Sc$_{4}$GaTe$_{3}$ (space group P2/c, #13) | r2SCAN | DOS at the Fermi level (SOC included) 0.37 per eV per atom
ordered Pd$_{2}$Sn$_{0.5}$Ge$_{0.5}$ (space group Pnma, #62) | r2SCAN | DOS at the Fermi level (SOC included) 0.20 per eV per atom